CsCl-type MgRh [No. 221] by r2SCAN => average DOS within approximately ±0.4 eV of the Fermi level 0.664 states/eV per atom